Crystal; Symmetry; Theory; Remark; Magnetic moment per atom [μB per atom]; measured
Li2(H2PO4)2·H2O; P1, No. 1; r2SCAN+D4; -; 0.00; -
Rh1 Sn2 Zr6; P-62m, No. 189; r²SCAN; -; 0.00; -
ramsdellite MnO2; Pnma, No. 62; r2SCAN+U; -; 0.00; -
Cr1 O6 Ra2 W1; P-6m2, No. 187; r2SCAN+U+rVV10; -; 0.00; -
Ba2InSbSe5; Cmc21; GGA-PBE; -; 0.00; -
Ag1 Cd2 In1 Se4; Pc, No. 7; r2SCAN+rVV10; -; 0.00; -
F6 H2 Mg1 Mn1; P2_1/c, No. 14; r2SCAN+U; the magnetic order is undecided; 0.00; -
Cl6 K1 Te1 Tl1; P312, No. 149; r2SCAN+rVV10; -; 0.00; -
Al1 I6 V1; C2/m, No. 12; r2SCAN+rVV10; -; 0.00; -
Mn2AlTe4; I-4; r²SCAN; -; 1.29; -
EuCuSn2; Cmcm; r²SCAN; -; 0.00; -
As2 K1 Nb1 O8; R-3, No. 148; r2SCAN+rVV10; -; 0.00; -
MoReOsAl; F-43m; r²SCAN; -; 0.00; -
Ag1 As2 Cs2 In1; Pmma, No. 51; r2SCAN+rVV10; -; 0.00; -
TlCr4VS8; Cm; r²SCAN; -; 0.14; -
Lu3Au2Al4; P-62m; r²SCAN; -; 0.00; -
Ba1 Cd1 O2; I-42d, No. 122; GGA-PBE; -; 0.00; -
Na2 O8 Sb2 Ti1; C2/m, No. 12; r2SCAN+rVV10; -; 0.00; -
Ca2Ir2Si; C2/c; GGA-PBE; -; 0.00; -
Li1 O3 Sb1; R3c, No. 161; GGA-PBE; -; 0.00; -
H8 I6 N2 Re1; Fm-3m, No. 225; r2SCAN+rVV10; -; 0.00; -
Fe2 O4 Rb1; I-4, No. 82; r²SCAN; -; 0.14; -
Na3FeOCl4; P21/m; r2SCAN+U; -; 0.00; -
Al1 Fe6 Si1; P4/mmm, No. 123; r²SCAN; -; 1.38; Fe3Al0.5Si0.5 (alloy): saturation moment per atom 1.38 μB (10 K, spontaneous magnetisation, vibrating sample magnetometer)